First-principles data

CaY$_{2}$Ru (P4/mmm), (1 1 0) surface plane, 12.0-Å-thick slab
functional: r2SCAN+rVV10
remark: doubtful
density of states within about 0.2 eV of the Fermi level: 0.878 states/eV per atom